Computed values

amorphous InGaZnO4, O atom (bonded to 2 Ga and 1 Zn; 3.26 Å from the defect) at interstitial H (charge +1; as a hydroxyl; nearest metals In at 2.6 Å, In at 2.6 Å, In at 2.8 Å, Ga at 3.3 Å and In at 3.3 Å) by HSE06 on r2SCAN geometries (remark: such values missed their lab check; a learned potential made the glass) -> quadrupole coupling C_Q of ¹⁷O 6.17 MHz